First-principles data

thermal ALD of Mo on Mo(110) from MoO2Br2, then O2, then NH3, doses: 10 Pa for 2 s then 100 Pa for 10 s then 100 Pa for 10 s, with 5 s purges
functional: a mean-field microkinetic model on r²SCAN+rVV10//rev-vdW-DF2 (worse than guessing on published processes)
remark: this model missed its lab check; saturation is unsure, as dense layers rebuild the surface; no growth of Mo, with solid MoO2 favoured; that may be false, as this functional puts deposition too far uphill
net per-cycle Mo growth at 100 °C: 0.00 atoms/nm²
net per-cycle Mo growth at 200 °C: 0.00 atoms/nm²
net per-cycle Mo growth at 300 °C: 0.00 atoms/nm²
net per-cycle Mo growth at 400 °C: 0.00 atoms/nm²